Calculated properties

Within r2SCAN meta-GGA, Ca2PdIrIn [Pmmn] (2 + 2 superlattice) is found to have an avg. distance from Pd to its 3 NNs of 2.704 angstrom.